formula	space group	theory	result
ordered InP0.2Sb0.8	R3m	HSE	density of states within about 0.2 eV of the Fermi energy 0.028 states/eV per atom
LuCuGe	P6_3mc	MS0	density of states within about 0.2 eV of the Fermi energy 0.136 states/eV per atom
AlB2-type NbB2	P6/mmm	MS2	density of states within about 0.2 eV of the Fermi energy 0.343 states/eV per atom; average Fermi velocity 8.444 10⁵ m/s
Nb3TiC2Ge2	P3m1	GGA-PBEsol	density of states within about 0.2 eV of the Fermi energy 0.477 states/eV per atom; arithmetic mean of the Voigt and Reuss shear moduli 92.64 GPa; Young's modulus E in the Hill approximation 239.8 GPa; elastic stiffness constant C11 274.7 GPa; elastic stiffness constant C12 137.7 GPa; elastic stiffness constant C13 162.0 GPa
PtI2Br2	P2/m	TASK	density of states within about 0.2 eV of the Fermi energy 0.645 states/eV per atom
BaPtP	P-6m2	r²SCAN+SOC	density of states within about 0.2 eV of the Fermi energy 0.607 states/eV per atom; average Fermi velocity 4.530 10⁵ m/s
TiNbGe2Si2	C2	r²SCAN+rVV10+SOC	density of states within about 0.2 eV of the Fermi energy 0.277 states/eV per atom
DyRh2PtB	P4/mmm	PBEsol+U	density of states within about 0.2 eV of the Fermi energy 0.056 states/eV per atom; spin polarization ratio near the Fermi energy -0.95 %; maximum spin magnetic moment on a single atom 4.973 Bohr magnetons